Computed values

With DFT-PBEsol, we obtain for a gadolinium-for-titanium substitution (Gd_Ti) in CsCl-type TiRu (on 1 of 16 sublattice sites) a mean density of states in a window of roughly ±0.4 eV centred on E_F of 0.318 states/eV per atom, a spin polarization around the Fermi energy of -2.53 %, a net μ_spin per cell of 7.033 μB and a largest local magnetic moment (spin contribution) of 6.868 μB.
Calculations on Al2TeS (P4/mmm) with PET-OMat-S (machine-learned potential) yield a Debye temperature (elastic) of 303.7 K.
With DFT-r2SCAN, we obtain for an aluminum-for-tin substitution (Al_Sn) (site 1 of 3) in La2Pd3ZnSn4 (C222) (on 1 of 12 sublattice sites) a mean density of states in a window of roughly ±0.4 eV centred on E_F of 0.404 states/eV per atom.
Calculations on a neutral manganese-site vacancy (V_Mn) in AgMnO2 (C2/m) (36-atom simulation cell, with respect to the elemental phases) with optB88-vdW (remark: not the ground state; doubtful: it includes the strain energy of another functional's geometry) yield an energy of formation of 2.40 eV.
With DFT-r2SCAN, we obtain for the (001) face of indium sesquioxide (C2/m) (6.6-Å-thick slab) a conduction band minimum below the vacuum level of 5.45 eV. In experiments on In2O3 (Ia-3), the electron affinity is 4.5 eV.
Calculations on NaBa4CuC2O10 (I-42m) with DFT-HSE06 yield a calculated largest spacing between adjacent energy levels near the Fermi level of 2.856 eV and a calculated gap between the highest occupied and lowest unoccupied levels of 2.856 eV.
Calculations on a potassium-for-calcium substitution (K_Ca) (11-fold site) in Ca3SiO (Imma) (on 1 of 18 sublattice sites) with DFT-r2SCAN yield a substitutional energy of 2.07 eV.
Calculations on a gold-for-cadmium substitution (Au_Cd) (next to 2 S and 2 Se) in Cd3ZnS3Se (Amm2) (on 1 of 12 sublattice sites) with RS-DDH yield a calculated largest spacing between adjacent energy levels near the Fermi level of 0.900 eV, a calculated gap between the highest occupied and lowest unoccupied levels of 0.598 eV, a net μ_spin per cell of 1 μB and a largest local magnetic moment (spin contribution) of 0.225 μB.